compound & space group & case & method & average volume per atom [Å^3/atom] \\
\hline
platinum bismuth telluride PtBiTe & Pmn2₁ & uniaxial strain ε = +1.6% along [001] & PBEsol & 25.9 \\
Pb7S2Se2Te3 & C2/m & - & optB88-vdW & 32.5 \\
TiPd7 & I4/mmm & +2.4% biaxial strain in the (100) plane & EAM (force field) & 15.4 \\
HfSn₂S₅Se & P3m1 & - & rVV10 & 23.9 \\